rhombohedral Na2YPuO6 (#146) | r²SCAN+U | formation energy from the elements -2.66 eV per atom
tetragonal MnPa2MoO8 (#119) | r²SCAN+U | magnetic polarization J 0.25 T
monoclinic C5H7Br3N2 (#14) | r²SCAN+rVV10 | Bader volume averaged over C sites 8.9 Å³ | Bader volume averaged over H sites 5.7 Å³ | Bader volume averaged over N sites 12.4 Å³ | Bader volume averaged over Br sites 35.3 Å³
tetragonal Zn2SnSb2 (#108) | r²SCAN+rVV10 | Zn 3d electron count per atom (filled states) 10 | occupied Zn 3d band center relative to the Fermi level -7.33 eV | Sn 5s electron count per atom (filled states) 1.8 | occupied Sn 5s band center relative to the Fermi level -6.41 eV | Sn 5p electron count per atom (filled states) 2.2 | occupied Sn 5p band center relative to the Fermi level -3.07 eV